DFT results

With rev-vdW-DF2, we obtain for gaseous Ti2(C6H15NSi)2(NMe2)4 (C6H15NSi has SMILES CC[Si]([N-2])(CC)CC) (from the crystal with space group P21/c, 2 formula units per primitive cell) a dipole moment of 0.00 D, a lowest harmonic wavenumber of 32 cm-1, a mean Ti-N bond length of 1.926 Å and a mean bridged Ti-Ti distance of 2.798 Å.

With scalar-relativistic r²SCAN, we obtain for the isolated neutral Al–Au diatomic system (lowest state found, positive when the dipole vector (− to +) points toward Au) a dipole moment (1.2 Å apart) of -0.53 D, a dipole moment (1.3 Å apart) of -0.82 D, a dipole moment (1.4 Å apart) of -0.39 D, a dipole moment (1.5 Å apart) of -0.14 D, a dipole moment (1.6 Å apart) of 0.00 D and a dipole moment (1.8 Å apart) of 0.02 D.